Calculated properties

Within r2SCAN ΔSCF, interstitial K in alpha-quartz SiO2 [P3221] (charge +1, atom: O with 2 Si at 1.64 Å and 1 K at 2.58 Å, 2.6 Å from the defect) (remark: such values missed their lab check) is found to have a core-level O 1s binding-energy shift (relative to the perfect crystal) of 1.11 eV, an initial-state part of the O 1s shift (relative to the perfect crystal) of 1.23 eV and a final-state (screening) part of the O 1s shift (relative to the perfect crystal) of -0.12 eV.
Within PBEsol on r2SCAN geometries, one impact of a neutral 5 eV F atom on clean (110)-oriented tungsten surface (normally incident on a substrate at 0 K, aimed 0.1 Å off the outermost tungsten atom, along a line 0.10 Å from top-layer tungsten and 1.48 Å from tungsten 2.1 Å beneath the top, when the projectile experiences its largest force) (remark: not checked against measurements; one trajectory, not a mean) is found to have a potential energy (relative to the slab at rest and the projectile far away) of 4.13 eV.
Within transition-state theory with Eckart tunneling on ωB97M-V//ωB97X-D3(BJ), the gas-phase reaction Ru(dmbd)(CO)2 + cyclo[NHSiH2NHSiH2] → RuH(cyclo[NSiH2NHSiH2])(dmbd)(CO)2 (second reactant: a molecular model of a silazane ring of two Si; surface modeled: silicon nitride; dmbd: 2,3-dimethylbutadiene) (remark: not checked against measurements; the pair has a much lower bound form, so the molecule may stay on the site instead; a structure keeps a stray imaginary mode; part of the path wasn't followed, so the barrier may be higher) is found to have a log10 of the reaction probability per collision (100 °C, high-pressure limit) of -13.8, a log10 of the reaction probability per collision (200 °C, high-pressure limit) of -12.2, a log10 of the reaction probability per collision (300 °C, high-pressure limit) of -11.2 and a log10 of the reaction probability per collision (400 °C, high-pressure limit) of -10.4.
O2 dissociation (O2* → 2 O*) on Ru(10-15) with 5.9 preadsorbed C2H5 per nm² (in-plane cell area 1.35 nm²) was studied in harmonic transition-state theory on RPBE//rev-vdW-DF2 (remark: it may split as it lands; the layer has a lower arrangement that the search missed; the layer rearranges into a higher form than its reference, and a lower one may exist; the search may have missed a lower arrangement of the layer), where its log10 of the forward rate constant in s⁻¹ (200 °C) equals 10.6, its log10 of the forward rate constant in s⁻¹ (300 °C) equals 11.1 and its log10 of the forward rate constant in s⁻¹ (400 °C) equals 11.4.